Calculated properties

* NbTiBa₂O₆ (P4/mmm, tetragonal): GGA-PBEsol E_f -3.3 eV per atom
* SnSiGe₂ (Cm, monoclinic): PET-OMAD-S (machine-learned potential) E_f 0.0 eV per atom